DFT results

Ca3SbBO3 [P6_3/mmc, no. 194], oxygen-on-antimony antisite defect (OSb) / DD-RSH-CAM (remark: further charges may be stable) / transition level above valence band (+1/0): 1.68 eV / transition level below conduction band (+1/0): 1.77 eV / transition level above valence band (0/-1): 2.48 eV / transition level below conduction band (0/-1): 0.96 eV
CuAu-I ordered InGaAs2 [P-4m2, no. 115], arsenic-site oxygen (OAs) / HSE06 hybrid DFT (remark: further charges may be stable) / transition level above valence band (+1/-1): 0.60 eV / transition level below conduction band (+1/-1): 0.10 eV
anatase TiO2 [I41/amd], interstitial Si / r²SCAN with HSE06 band edges (remark: further charges may be stable) / transition level above valence band (+4/+3): 3.57 eV / transition level below conduction band (+4/+3): 0.07 eV / transition level above valence band (+3/+2): 3.60 eV / transition level below conduction band (+3/+2): 0.04 eV / transition level above valence band (+2/+1): 3.62 eV / transition level below conduction band (+2/+1): 0.02 eV
Si2ON2 [Cmc21], Cl on O's site / r²SCAN with HSE06 band edges (remark: further charges may be stable) / transition level above valence band (+1/-1): 4.08 eV / transition level below conduction band (+1/-1): 2.53 eV
Ca2Ge [Pnma], N on Ge's site / DD-RSH-CAM / transition level above valence band (+1/0): 0.47 eV / transition level below conduction band (+1/0): 0.22 eV
GaAl2P3 [Cc, no. 9], aluminum monovacancy (VAl), site 4a at 0.5 0.08 0.5 / r²SCAN with HSE06 band edges (remark: further charges may be stable) / transition level above valence band (-2/-3): 1.71 eV / transition level below conduction band (-2/-3): 0.58 eV
BaNb2O4 [Pbcm, no. 57], oxygen-site chlorine (ClO), site 4d at 0.48 0.65 0.25 / r²SCAN with HSE06 band edges / transition level above valence band (+1/0): 0.60 eV / transition level below conduction band (+1/0): 0.86 eV / transition level above valence band (0/-1): 0.70 eV / transition level below conduction band (0/-1): 0.76 eV
stannite Cu2CdSnTe4, tin-site antimony (SbSn) / HSE06 hybrid DFT / transition level above valence band (+1/0): 0.34 eV / transition level below conduction band (+1/0): 0.37 eV
PdGeS3 [C2/m], interstitial Ge / r²SCAN+rVV10 with HSE06 band edges (remark: further charges may be stable) / transition level above valence band (+2/+1): 0.64 eV / transition level below conduction band (+2/+1): 1.58 eV / transition level above valence band (+1/0): 1.07 eV / transition level below conduction band (+1/0): 1.16 eV
ScAl3N4 [Cm, no. 8], aluminum self-interstitial (Al_i) / HSE06 hybrid DFT / transition level above valence band (+3/+2): 2.88 eV / transition level below conduction band (+3/+2): 2.14 eV / transition level above valence band (+2/+1): 3.80 eV / transition level below conduction band (+2/+1): 1.23 eV / transition level above valence band (+1/0): 4.11 eV / transition level below conduction band (+1/0): 0.92 eV
thallium bismuth disulfide (TlBiS2) [R-3m, no. 166], sulfur-on-bismuth antisite defect (SBi) / HSE06 hybrid DFT (remark: further charges may be stable) / transition level above valence band (+1/-1): 0.24 eV / transition level below conduction band (+1/-1): 0.59 eV
a-O63.64La18.18Hf18.18, chlorine in an interstitial position (Cl_i), mean over sites / r2SCAN meta-GGA (remark: the same calculation in HSE06 failed its lab check; a learned potential made the glass) / transition level above valence band (0/-1): 0.25 eV
lanthanum diselenide (LaSe2) [P2_1/c, no. 14], selenium-site fluorine (FSe), site 4e at 0.5 0.68 0.38 / DD-RSH-CAM / transition level above valence band (+1/-1): 0.19 eV / transition level below conduction band (+1/-1): 0.39 eV
keutschite (AgCu2AsS4), arsenic-site silicon (SiAs) / HSE06 hybrid DFT / transition level above valence band (0/-1): 0.04 eV / transition level below conduction band (0/-1): 1.16 eV
monoclinic wolframite scandium orthoniobate, niobium-on-scandium antisite defect (NbSc) / r²SCAN with HSE06 band edges / transition level above valence band (+2/+1): 3.96 eV / transition level below conduction band (+2/+1): 1.16 eV / transition level above valence band (+1/0): 4.32 eV / transition level below conduction band (+1/0): 0.81 eV / transition level above valence band (0/-1): 4.71 eV / transition level below conduction band (0/-1): 0.41 eV
3C-SiC [F-43m], Co on C's site / HSE06 hybrid DFT (remark: further charges may be stable) / transition level above valence band (+1/0): 2.19 eV
IrV3O9 [C2/c, no. 15], iridium-site cobalt (Co_Ir) / r²SCAN with HSE06 band edges / transition level above valence band (0/-1): 0.39 eV
La4Al2O9 [P21/c], La vacancy, site 4e at 0.17 0.63 0.57 / r²SCAN with HSE06 band edges (remark: further charges may be stable) / transition level above valence band (+3/+2): 0.47 eV / transition level below conduction band (+3/+2): 5.24 eV
Ge4Se3S [Pmn21], S vacancy / HSE06 hybrid DFT (remark: further charges may be stable; By its imaginary polar vibration the perfect crystal would distort at 0 K, and these numbers are for the undistorted form) / transition level above valence band (+1/0): 0.03 eV / transition level below conduction band (+1/0): 1.14 eV
Ba2ZnO3 [C2/c, no. 15], oxygen self-interstitial (O_i) / r²SCAN with HSE06 band edges (remark: further charges may be stable) / transition level above valence band (0/-2): 2.12 eV / transition level below conduction band (0/-2): 2.29 eV
Sc2GeSe4 [Fd-3m, no. 227], selenium self-interstitial (Se_i) / HSE06 hybrid DFT (remark: further charges may be stable) / transition level above valence band (0/-2): 0.59 eV / transition level below conduction band (0/-2): 0.66 eV
Cu2Al2Te3S [C2], Co on Cu's site / DD-RSH-CAM / transition level above valence band (+1/0): 1.82 eV / transition level below conduction band (+1/0): 0.65 eV
rutile SnO2 [P42/mnm], F on O's site / DD-RSH-CAM (remark: further charges may be stable) / transition level above valence band (+1/0): 4.12 eV
AgCuCdSnSe4 [I-4, no. 82], cadmium-site lithium (LiCd) / HSE06 hybrid DFT / transition level above valence band (0/-1): 0.03 eV / transition level below conduction band (0/-1): 0.58 eV